Calculated properties

Al1 In3 N4 (No. 121); r2SCAN+rVV10, Reuss's bound at 300 K; KR (300 K, r2SCAN+rVV10) 155.2 GPa